Computed values

compound  space group  functional  energy above hull [meV/atom]  cohesive energy [eV/atom]  density [g/cm³]  formation energy with spin-orbit coupling [eV/atom]
rhombohedral PbPa₂O₇  R3̄m, rhombohedral  DFT-r2SCAN  72  6.46  9.74  -2.905
trigonal LiZnAcF₆  P312, trigonal  DFT-r2SCAN  74  4.84  5.47  -3.526